When MgZr3N4 (space group I4/mmm) is calculated with DFT (r2SCAN), the rms displacement at 298 K (Mg, c) is 0.066 Å, the rms displacement at 298 K (Mg, perpendicular to c) is 0.068 Å, the rms displacement at 298 K (Zr, c) is 0.053 Å, the rms displacement at 298 K (Zr, perpendicular to c) is 0.051 Å, the rms displacement at 298 K (N, c) is 0.061 Å and the rms displacement at 298 K (N, perpendicular to c) is 0.060 Å.
When Cs2ZrO3 (space group Cmcm) is calculated with DFT (r2SCAN), the mean phonon frequency (Cs) is 68 cm-1, the mean phonon frequency (Zr) is 236 cm-1 and the mean phonon frequency (O) is 356 cm-1.
When KGdW2O8 (space group C2/c) (at 600 K) is calculated with DFT (r2SCAN), the lattice thermal conductivity is 1.5 W/(m K), the isotopically pure lattice thermal conductivity is 1.5 W/(m K), the lattice thermal conductivity in 100 nm grains is 1.4 W/(m K), the lattice thermal diffusivity is 0.53 mm²/s, the isochoric heat capacity is 2.83 MJ/(m³ K) and the heat capacity weighted anharmonic linewidth percent of frequency is 4.3.
When perovskite GdVO3 is calculated with r2SCAN+U, the rms displacement at 298 K (Gd, a) is 0.063 Å, the rms displacement at 298 K (Gd, b) is 0.068 Å, the rms displacement at 298 K (Gd, c) is 0.067 Å, the rms displacement at 298 K (V, a) is 0.057 Å, the rms displacement at 298 K (V, b) is 0.056 Å and the rms displacement at 298 K (V, c) is 0.058 Å.
When p-type transport in yttrium orthosilicate (space group Pnma) is calculated with HSE06 + SOC, the highest power factor over relaxation time (300 K) is 23 ×10¹⁰ W/(m K² s), the highest power factor over relaxation time (600 K) is 33 ×10¹⁰ W/(m K² s) and the highest power factor over relaxation time (900 K) is 37 ×10¹⁰ W/(m K² s).
When Zn2InCr3S8 (space group R-3m) (evaluated at temperature T = 600 K) is calculated with DFT (r2SCAN), the frequency below which heat is carried in 100 nm grains (50%) is 66 cm-1 and the frequency below which heat is carried in 100 nm grains (90%) is 192 cm-1.
We ran DFT (r2SCAN) on α-silver gallium oxide (space group R-3m) and found that its highest phonon frequency is 699 cm-1, its highest longitudinal phonon frequency at gamma is 687 cm-1, its mean phonon frequency is 325 cm-1, its Debye temperature of the mean phonon frequency is 623 K, its widest phonon gap is 14 cm-1 and its zero point energy is 60.4 meV/atom.
When MoNiP2 (space group P63/mmc) is calculated with DFT (r2SCAN), the electron phonon coupling lambda is 0.25, the three lowest branches share of lambda is 33 %, the superconducting temperature is 0.00 K, the superconducting temperature anisotropic is 0.00 K, the Sommerfeld coefficient with phonon enhancement is 3.1 mJ/(K² mol of formula units) and the states of both spins at Fermi level is 0.26 per eV per atom.
We ran DFT (r2SCAN) on CaCu2SiSe4 (space group I-42m) (remark: signs depend on the cell's orientation) and found that its ions' part of the Pockels coefficient (r41) is 1.21 pm/V and its ions' part of the Pockels coefficient (r63) is -0.09 pm/V.
We ran DFT (r2SCAN) on Sr3ScRhO6 (space group R-3c) (evaluated at temperature T = 300 K) and found that its frequency below which heat is carried in 100 nm grains (50%) is 99 cm-1 and its frequency below which heat is carried in 100 nm grains (90%) is 287 cm-1.
When Hg3AsSe4I (space group P63mc) is calculated with r2SCAN+rVV10 and r2SCAN, the largest longitudinal e is 0.17 C/m², the largest longitudinal d is 9.5 pC/N, the largest shear d is 10.1 pC/N, the size of hydrostatic d is 5.7 pC/N, the largest longitudinal g is 97.6 mV m/N and the largest thickness coupling k2 is 1.2 %.
When C15 TiCr2 (evaluated at temperature T = 600 K) is calculated with DFT (r2SCAN), the median free path (heat carriers) is 46 nm, the median speed (heat carriers) is 3.6 km/s and the median lifetime (heat carriers) is 12 ps.
We ran r2SCAN+U and HSE06 on La4FeGa3O12 (space group P-1) and found that its electronic permittivity is 4.57, its ionic permittivity is 24.7, its refractive index is 2.14, its birefringence is 0.049, its reflectance below the gap is 0.131 and its electronic polarisability is 30.9 Å³ per formula unit.
We ran DFT (r2SCAN) on PbTeO3 (space group P41) and found that its mean on site force constant (Pb) is 104 N/m, its mean on site force constant (Te) is 483 N/m and its mean on site force constant (O) is 177 N/m.
When electron carriers in AgBiP2S6 (space group P-1) is calculated with r2SCAN + SOC (remark: The undoped crystal's own electrons and holes change the coefficient by 10 μV/K or more up to 10¹⁸ per cm³ at 900 K, and the second set's often at heavier doping and lower temperature too. Those values hang on the gap, and on giving electrons and holes the same relaxation time. r2SCAN usually makes a gap too narrow. HSE06 gives these bands a gap of 1.56 eV), the Seebeck coefficient at 900 K (doping 1e+18 per cm³) is -542 μV/K, the Seebeck coefficient at 900 K (doping 1e+19 per cm³) is -398 μV/K, the Seebeck coefficient at 900 K (doping 1e+20 per cm³) is -211 μV/K and the Seebeck coefficient at 900 K (doping 1e+21 per cm³) is -58 μV/K.
We ran r2SCAN and HSE06 on Cu2F5 (space group C2/c) and found that its electronic permittivity is 6.06, its ionic permittivity is 6.25, its refractive index is 2.46, its birefringence is 1.624, its reflectance below the gap is 0.178 and its electronic polarisability is 11.6 Å³ per formula unit.